We ran r2SCAN+rVV10 with the RPA's correction on neutral V(N) in Ba1 Be2 N2 (space group I4/mcm) and found that its energy of a vacancy of N with the RPA's correction is 3.93 eV.
When neutral V(N) in N2 Sr1 Ti1 (space group P4/nmm) is calculated with r2SCAN with the RPA's correction, the energy of a vacancy of N with the RPA's correction is 2.79 eV.
We ran r2SCAN with the RPA's correction on neutral V(N) in N4 Y1 Zr3 (space group Pm3̄m) and found that its energy of a vacancy of N with the RPA's correction is 3.28 eV.
We ran r2SCAN with the RPA's correction on neutral V(N) in N3 Sc1 Ti2 (space group Immm) and found that its energy of a vacancy of N with the RPA's correction is 3.35 eV.
When neutral V(N) in Hf5 N8 Sc3 (space group R3̄m) is calculated with r2SCAN with the RPA's correction, the energy of a vacancy of N with the RPA's correction is 3.92 eV.
When neutral V(N) in Hf4 Mg1 N5 (space group I4/m) is calculated with r2SCAN with the RPA's correction, the energy of a vacancy of N with the RPA's correction is 4.12 eV.
When neutral V(N) in N5 Zr4 (space group I4/m) is calculated with r2SCAN with the RPA's correction, the energy of a vacancy of N with the RPA's correction is 2.73 eV.
When neutral V(N) in Au1 N1 Sc3 (space group Imma) is calculated with r2SCAN with the RPA's correction, the energy of a vacancy of N with the RPA's correction is 4.21 eV.